DFT results

[hybrid DFT (HSE06)] Si dangling bond (backed by two Si and one O) with added O near the interface of Al2O3 on Si(001), 0.6 Å into the Si from interface 2, the lower (001) face of Si against Al2O3 (remark: one site in one model; the site was built around H, so may be tight; a lower structure may be missing; the passivant also bonds to other atoms; not checked against measurements): energy change on passivation, with atoms exchanged with O2 molecules and the Fermi level at the centre of the silicon band gap (negative if energy is released) = -4.81 eV, passivation reaction energy (negative if exothermic) from H2O, releasing H2, Fermi level at mid-gap of Si = -2.20 eV